Computed values

We ran DFT (r2SCAN) on GaAl3Sb4 (space group P-43m) and found that its Fröhlich effective mass for holes is 0.39 m_0 and its Fröhlich effective mass for electrons is 0.13 m_0.
We ran DFT (r2SCAN) on Cu2AlBS4 (space group I-4, #82) and found that its high-frequency dielectric constant is 6.79, its ionic dielectric constant ε_ion is 1.75, its real part of the refractive index is 2.61, its optical birefringence is 0.035, its electronic zero-frequency reflectivity R(0) is 0.198 and its optical polarizability is 20.3 Å³ per formula unit.
We ran DFT (r2SCAN) on Ba2Bi2O7 (space group Imma, #74) (T = 600 K) and found that its frequency at 50% cumulative lattice thermal conductivity for 100 nm grains is 54 cm-1 and its frequency at 90% cumulative lattice thermal conductivity for 100 nm grains is 274 cm-1.
When NaPr2(SO4)2F3 (space group C2/c, #15) is calculated with DFT (r2SCAN), the specific heat cv at 298 K is 0.515 J/g·K.